Simulation summary

We ran HSE on antisite boron on the nitrogen sublattice adjacent to antisite boron on the nitrogen sublattice in h-BN in P63/mmc (at the measured lattice, charge +1, spin 1/2, about Cs symmetry, nucleus: N with 3 B at 1.45 Å, 3.56 Å from the atom with the most spin, mean of 2 alike) and found that its principal component of A(¹⁴N) with the smallest absolute value is 1.06 MHz, its intermediate-magnitude principal value of the ¹⁴N hyperfine tensor is 1.07 MHz, its principal ¹⁴N hyperfine coupling constant of largest magnitude is 6.02 MHz and its core polarisation term of the ¹⁴N isotropic HFCC is -1.53 MHz.